Simulation summary

r2SCAN+U, with faces that a learned potential relaxed and DFT didn't predicts that NaFe$_{2}$F$_{6}$ (space group P312) (face: (0 0 1)) has a nanoparticle formation energy ΔE$_{f}$ at a size of 5 nm, using slab models relaxed only with a machine-learned interatomic potential of -2.629 eV/atom.